When a Pt-on-Sn substitution (PtSn) in rock-salt SnTe (1 in every 16 substituted) is calculated with SCAN (remark: doubtful: it includes the strain energy of another functional's geometry), the substitution energy is 1.05 eV. When an As-on-Si substitution (AsSi) (site 2 of 2) in TiRu<sub>5</sub>Si<sub>4</sub> (space group P4/mmm) (1 in every 16 substituted) is calculated with r2SCAN meta-GGA, the substitution energy is 1.63 eV. We ran r²SCAN+D3(BJ) on a neutral H interstitial in Y8Si3Te3Se (space group R-3m) (30-atom cell) and found that its density of states N(E) averaged over approximately E<sub>F</sub> ± 0.4 eV is 0.350 states/eV per atom. We ran r²SCAN+SOC on LaPt<sub>2</sub>Zn<sub>2</sub>(100) (space group I4/mmm) (8.0 Å slab) and found that its WF is 3.76 eV. We ran HSE06 hybrid DFT on BaPdSn(110) (space group P2<sub>1</sub>3) (10.0 Å slab) (remark: doubtful: it includes the strain energy of another functional's geometry) and found that its surface energy σ is 0.67 J/m2. We ran DSH on a neutral Ag vacancy in SrAgVO4 (space group P21/m) (28-atom cell) and found that its theoretical maximum gap around the Fermi energy is 3.978 eV, its theoretical energy gap between occupied and unoccupied states is 0.474 eV, its net spin magnetic moment per cell is 1 Bohr magnetons and its largest on-site spin moment is 0.241 Bohr magnetons. We ran r2SCAN meta-GGA on a neutral Cu antisite on the Co site (CuCo) in CoNi<sub>3</sub>Cu<sub>4</sub> (space group Cmm2) (periodic cell with 32 atoms) and found that its average outward displacement of the defect's nearest neighbors is 0.002 Å and its maximum host-atom displacement Δr<sub>max</sub> is 0.048 Å. We ran r2SCAN meta-GGA on Cs<sub>2</sub>GeF<sub>2</sub>Br<sub>2</sub>Cl<sub>2</sub> (space group Fmmm) (remark: doubtful: the cell and its end members may not have kept one structure) and found that its energy of mixing ΔE<sub>mix</sub> (reference states: Cs<sub>2</sub>GeF<sub>2</sub>Cl<sub>4</sub> and Cs<sub>2</sub>GeF<sub>2</sub>Br<sub>4</sub>, both in space group I4/mmm) is 1.191 meV atom⁻¹. We ran HISS on a Ga-on-Al substitution (GaAl) in Heusler TiCu<sub>2</sub>Al (1 in every 8 substituted) and found that its density of states N(E) averaged over approximately E<sub>F</sub> ± 0.4 eV is 0.314 states/eV per atom. We ran r2SCAN meta-GGA on the neutral O vacancy (site 6 of 6) in triclinic B3KO6Zn (space group P-1, triclinic) (supercell of 44 atoms) and found that its theoretical maximum gap around the Fermi energy is 4.145 eV and its theoretical energy gap between occupied and unoccupied states is 4.145 eV. We ran OFR2 on Hf<sub>3</sub>Co (space group Cmcm) and found that its theoretical band gap is 0.00 eV. When a neutral missing Sn atom (VSn) (4-fold site) in Ba<sub>2</sub>Mg<sub>4</sub>Sn<sub>3</sub>Ge (space group P-4m2) (periodic cell with 30 atoms) is calculated with HSE06 hybrid DFT, the density of states N(E) averaged over approximately E<sub>F</sub> ± 0.4 eV is 0.222 states/eV per atom. When Hf<sub>2</sub>AgPdCu<sub>2</sub> (space group I4/mmm) is calculated with r2SCAN meta-GGA, the E<sub>form</sub> is -0.30 eV/atom. When a Sb-on-Te substitution (SbTe) (site 2 of 2) in Pt<sub>3</sub>SSe<sub>3</sub>Te<sub>2</sub> (space group Cm) (1 in every 12 substituted) is calculated with SevenNet-0 (machine-learned potential) (remark: doubtful: it includes the strain energy of another functional's geometry), the substitution energy is 0.06 eV. When Zr<sub>5</sub>Ga<sub>3</sub> (space group I4/mcm) is calculated with PET-OMAD-S (machine-learned potential), the cell volume per atom is 19.3 Å³ per atom. We ran HSE06 hybrid DFT on a neutral missing S atom (VS) (site 3 of 5) in a sheet of Sn<sub>2</sub>PtS<sub>5</sub>Se (periodic cell with 27 atoms) (remark: doubtful) and found that its conduction band minimum below the vacuum level is 4.36 eV. When an Au-on-Pt substitution (AuPt) (8-fold site) in Y<sub>2</sub>HfPt<sub>3</sub>Si<sub>4</sub> (space group P-4m2) (1 in every 9 substituted) is calculated with HISS, the density of states N(E) averaged over approximately E<sub>F</sub> ± 0.4 eV is 0.218 states/eV per atom. When a Sn-on-In substitution (SnIn) in Hf<sub>10</sub>In<sub>3</sub>Sb<sub>3</sub> (space group P-62m) (1 in every 6 substituted) is calculated with optB88-vdW, the density of states N(E) averaged over approximately E<sub>F</sub> ± 0.4 eV is 0.634 states/eV per atom. When AgCu<sub>5</sub>Zn<sub>4</sub> (space group P4/mmm) is calculated with DFT (PBEsol), the cell volume per atom is 12.6 Å³ per atom. We ran r2SCAN meta-GGA on Cr<sub>5</sub>Al(101) (space group P4/mmm) (10.9 Å slab) (remark: doubtful) and found that its theoretical band gap is 0.00 eV. We ran HISS+SOC on the (100) surface of CaBiO2I (space group I4mm) (9.9 Å film) and found that its conduction band minimum below the vacuum level is 3.58 eV. We ran HSE06 hybrid DFT on a slab cut parallel to the (0001) plane of MnIr<sub>2</sub>Al<sub>4</sub> (≈13-Å-thick layer with the outermost Al substituted by Ga, indices in the ordered crystal's lattice basis) and found that its theoretical band gap is 0.00 eV. When Sb<sub>4</sub>In<sub>2</sub>Se<sub>3</sub>S<sub>5</sub>Cl<sub>2</sub> (space group P1) is calculated with DFT (PBEsol), the cell parameter a is 6.496 Å, the lattice parameter b is 7.781 Å, the lattice parameter c is 8.291 Å, the avg. distance from Se to its 3 NNs is 2.740 Å and the avg. distance from S to its 3 NNs is 2.619 Å. When Ir<sub>2</sub>RhSn<sub>4</sub> (space group P1) is calculated with DFT-LDA, the density of states N(E) averaged over approximately E<sub>F</sub> ± 0.4 eV is 0.550 states/eV per atom.